DFT results

crystal & symmetry & case & theory & remark & principal ⁹¹Zr hyperfine value (smallest in size) [MHz] & principal ⁹¹Zr hyperfine value (middle in size) [MHz] & principal ⁹¹Zr hyperfine value (largest in size) [MHz] \\
\hline
monoclinic zirconia & - & strontium atom occupying a zirconium lattice site, charge -1, spin 1/2, about C1 symmetry, nucleus: Zr with 7 O at 1.98 to 2.34 Å, 2.11 Å from the atom with the most spin & HSE06 & this charge is never the stable one; the isotropic part is numerically unsure by about 3 MHz; the isotropic part lacks core polarization & 11.8 & 14.1 & 15.7 \\
alpha-alumina & - & pair made of a silicon atom occupying an aluminum lattice site and a zirconium atom occupying an aluminum lattice site, charge +1, spin 1/2, about C1 symmetry, nucleus: Zr with 6 O at 1.99 to 2.19 Å, part of the defect and with the most spin & HSE06 & hardly checked against measurements for such a metal; this charge is never the stable one; much of the isotropic part may be the PAW potential's error; the isotropic part is numerically unsure by about 3 MHz; the orbital term is left out, and may be large; the isotropic part lacks core polarization & 105 & 111 & 189 \\
o-hafnium oxide & #29 & pair made of a zirconium atom occupying a hafnium lattice site and a vacant oxygen site, charge -1, spin 1/2, on the O site with 4 Hf at a mean 2.18 Å, about C1 symmetry, nucleus: Zr with 6 O at 2.10 to 2.42 Å, part of the defect and with the most spin & HSE06 & hardly checked against measurements for such a metal; much of the isotropic part may be the PAW potential's error; the isotropic part is numerically unsure by about 3 MHz; the electron may be partly the host's own; the orbital term is left out, and may be large; the isotropic part lacks core polarization & 27.8 & 43.1 & 66.1 \\